First-principles data

We ran DFT (r2SCAN) on a Pd4Te(010) slab (Fdd2) (6.6 Å thin film) and found that its average DOS within approximately ±0.2 eV of the Fermi level is 0.722 states/eV per atom.
When Pt2PdGe (Fmmm) is calculated with DFT (r2SCAN), the average DOS within approximately ±0.4 eV of the Fermi level is 0.325 states/eV per atom.
When Ba6RuPtPd8Au8 (P2) is calculated with HISS+SOC (remark: doubtful: it includes the strain energy of another functional's geometry), the ΔE_mix vs. P2 Ba3PtPd4Au4 and P2 Ba3RuPd4Au4 is -2.841 meV atom⁻¹.
When a zirconia(001) slab (C2/m) (13.0 Å thin film) is calculated with DFT (r2SCAN), the ionization potential is 8.34 eV.
When tellurium-site chlorine in Pb3SeTe2 (Immm) (25% Cl doping) is calculated with DFT (r2SCAN), the cell parameter a is 4.541 Å, the b is 6.392 Å, the lattice parameter c is 13.47 Å, the average distance from the dopant site to its 6 nearest neighbors is 3.243 Å and the relative change in volume per atom is -1.640 %.
When a neutral Ag vacancy in Sr6AgIn (C2/m) (32-atom cell) is calculated with DFT (PBEsol), the average DOS within approximately ±0.4 eV of the Fermi level is 1.016 states/eV per atom.
We ran r2SCAN+D3(BJ)-ATM on a La2RuAlO6(11-20) slab (R-3) (8.3 Å thin film) and found that its ionization potential is 4.39 eV.
When a (110) film of ScAg8Zn2 (about 8 Å thick (on the ordered crystal's own axes), with Au for the outermost Ag) is calculated with DFT (r2SCAN), the average DOS within approximately ±0.2 eV of the Fermi level is 0.388 states/eV per atom.
We ran PET-MAD-S 1.6+D3(BJ) (machine-learned potential) on a SrAgTeF(100) slab (P4/nmm) (6.4 Å thin film) and found that its surface energy σ is 0.81 J/m².
When a neutral vacant antimony site (site 1 of 2) in Al8P5Sb3 (Amm2) (32-atom simulation cell, with respect to the elemental phases) is calculated with DFT (r2SCAN), the energy of formation is 3.23 eV.
We ran DFT (PBEsol) on rhodium-site cobalt in Zr3Rh2PdAl3 (P31m) (1-in-6 replacement) and found that its average DOS within approximately ±0.4 eV of the Fermi level is 0.518 states/eV per atom.
When a TiNbVIr(110) slab (F-43m) (8.7 Å thin film) is calculated with DFT-LDA, the workfunction is 4.17 eV.
We ran LC-ωPBE on Cs3CdH5 (I4/mcm) and found that its calculated largest spacing between adjacent energy levels near the Fermi level is 8.684 eV and its calculated electronic gap between occupied and empty levels is 8.684 eV.
When a Ta2NbW3Mo6(001) slab (Immm) (20.1 Å thin film) is calculated with HSEsol (remark: doubtful: it includes the strain energy of another functional's geometry), the surface energy σ is 3.52 J/m².
When BiSbSi2O7 (C2) is calculated with DFT (PBEsol), the effective mass of electrons is 0.69 m₀.
When a neutral Cu interstitial in H4MnO2Cl2 (C2/m) (36-atom cell) is calculated with DFT (r2SCAN) (remark: not the ground state), the max. displacement of host atoms is 1.072 Å.
We ran MACE-MPA-0 (machine-learned potential) on a neutral Bi vacancy in TmBi2O4Cl (P4/mmm) (32-atom cell, from the pure elements) and found that its energy of formation is 5.57 eV.
We ran hybrid DFT (HSE06) on niobium-site palladium in δ′-niobium nitride (1-in-18 replacement) and found that its average DOS within approximately ±0.4 eV of the Fermi level is 0.131 states/eV per atom.
We ran hybrid DFT (HSE06) on Pd4Ag3Ga (I4/mmm) and found that its calculated E_g is 0.00 eV.
We ran DFT (PBEsol) on a Mn5Co(100) slab (Cmmm) (3.5 Å thin film) and found that its magnetization M is 3.14 μB/atom.
We ran PET-OMat-S (machine-learned potential) on Tl2VCl3F3 (Fmm2) and found that its highest Γ-point phonon frequency of the simulation cell is 673.7 cm-1.
When mercury-site antimony (site 2 of 4) in Cd3Hg4Te7 (Cm) (1-in-8 replacement) is calculated with hybrid DFT (HSE06) (remark: doubtful: it includes the strain energy of another functional's geometry), the substitution energy is 2.08 eV.
We ran LAK on nickel-site ruthenium in B2 nickel monoaluminide (Pm-3m) (1-in-16 replacement) (remark: doubtful: it includes the strain energy of another functional's geometry) and found that its substitution energy is -0.37 eV.
When V3W2Al (P4/mmm) is calculated with hybrid DFT (HSE06) (remark: doubtful: the average over energy may be far from the value at the Fermi level itself, and can even change the other way), the average DOS within approximately ±0.4 eV of the Fermi level is 0.526 states/eV per atom.
When a GeSiC2(100) slab (Ama2) (7.9 Å thin film) is calculated with DFT (r2SCAN), the surface energy σ is 0.21 J/m².
When a BaMnPtO6(11-20) slab (P312) (7.7 Å thin film) is calculated with r2SCAN+rVV10, the maximum site-projected spin moment is 2.561 μ_B.
We ran SevenNet-l3i5 (machine-learned potential) on GaAl2N3 (I-4m2) and found that its V/N is 11.0 Å3/atom.
We ran MS2 on Ga6AlInAs7Sb (Cm) (remark: doubtful: it includes the strain energy of another functional's geometry) and found that its formation energy from the elements is -0.31 eV/atom.
We ran hybrid DFT (HSE06) on Hf4RhPd (Cmmm) (remark: doubtful: it includes the strain energy of another functional's geometry) and found that its formation energy from the elements is -0.64 eV/atom.
When an Y4Ag2InGa(11-20) slab (R-3m) (12.8 Å thin film) is calculated with BEEF-vdW, the workfunction is 3.74 eV.
We ran DFT (PBEsol) on calcium-site yttrium in SrCa2Mg9 (R-3m) (1-in-8 replacement) and found that its average DOS within approximately ±0.4 eV of the Fermi level is 0.641 states/eV per atom.
When Ni5S8 (C2/m) is calculated with DFT (PBEsol), the formation energy from the elements is -0.39 eV/atom.